OsY₂LiO₆ [P2₁/c, no. 14] by DFT (r2SCAN) → minimum osmium–oxygen bond distance d_min 1.96 angstrom, minimum lithium–oxygen bond distance d_min 2.07 angstrom, minimum yttrium–oxygen bond distance d_min 2.23 angstrom
FeCr₂B₂ [P4/mbm, no. 127] by DFT (r2SCAN) → minimum B–B interatomic distance 1.78 angstrom, minimum chromium–boron bond distance d_min 2.18 angstrom, minimum iron–boron bond distance d_min 2.21 angstrom
ordered HfNiPdIn₀.₅Al₀.₅ [P4̄m2, no. 115] by DFT (r2SCAN) → minimum hafnium–nickel bond distance d_min 2.68 angstrom, minimum hafnium–palladium bond distance d_min 2.68 angstrom, minimum palladium–aluminum bond distance d_min 2.68 angstrom, minimum nickel–indium bond distance d_min 2.79 angstrom
Cu₃P₂O₈ [P3̄m1, no. 164] by DFT (r2SCAN) → minimum phosphorus–oxygen bond distance d_min 1.49 angstrom, minimum copper–oxygen bond distance d_min 2.01 angstrom
YScPdAg [F-43m] by DFT (r2SCAN) → minimum scandium–palladium bond distance d_min 3.00 angstrom, minimum yttrium–silver bond distance d_min 3.00 angstrom
C9H13NO6 [P21] by r2SCAN+rVV10 → minimum hydrogen–oxygen bond distance d_min 1.00 angstrom, minimum carbon–hydrogen bond distance d_min 1.08 angstrom, minimum carbon–oxygen bond distance d_min 1.21 angstrom, minimum carbon–nitrogen bond distance d_min 1.39 angstrom
RhFeSrAs₂ [I4̄m2, no. 119] by DFT (r2SCAN) → minimum iron–arsenic bond distance d_min 2.43 angstrom, minimum rhodium–arsenic bond distance d_min 2.43 angstrom, minimum strontium–arsenic bond distance d_min 3.34 angstrom
RhGeO₄ [I4₁md, no. 109] by DFT (r2SCAN) → minimum germanium–oxygen bond distance d_min 1.87 angstrom, minimum rhodium–oxygen bond distance d_min 1.93 angstrom
Fr2NaNpCl6 [Fm-3m] by r2SCAN+U → minimum neptunium–chlorine bond distance d_min 2.74 angstrom, minimum sodium–chlorine bond distance d_min 2.76 angstrom, minimum francium–chlorine bond distance d_min 3.89 angstrom
La₈As₃PS₄ [R3̄m, no. 166] by r2SCAN+rVV10 → minimum lanthanum–phosphorus bond distance d_min 2.98 angstrom, minimum lanthanum–sulfur bond distance d_min 3.00 angstrom, minimum lanthanum–arsenic bond distance d_min 3.01 angstrom
Nb6CoRu5 [C2/m] by DFT (r2SCAN) → minimum niobium–ruthenium bond distance d_min 2.67 angstrom, minimum niobium–cobalt bond distance d_min 2.68 angstrom
Al₂CaSr₂Sb₄ [C2/m, no. 12] by r2SCAN+rVV10 → minimum aluminum–antimony bond distance d_min 2.61 angstrom, minimum calcium–antimony bond distance d_min 3.14 angstrom, minimum strontium–antimony bond distance d_min 3.39 angstrom